DFT results

a bilayer of H-WSeTe (Se-W-Te from the bottom) in AbA BcB stacking, sites lettered from the bottom, anions in capitals
functional: DFT (LDA)
remark: not checked against measurements
E_VBM − E_vac (top side): -4.414 eV
conduction band edge with respect to the vacuum level above the slab: -3.434 eV

a bilayer of GaSe-type GaInS2 (S-Ga-In-S from the bottom) on PtSe2 in AbC BccB stacking, sites lettered from the bottom, anions in capitals, strained to a common lattice
functional: DFT (LDA)
remark: not checked against measurements
E_VBM − E_vac (top side): -6.058 eV
conduction band edge with respect to the vacuum level above the slab: -4.820 eV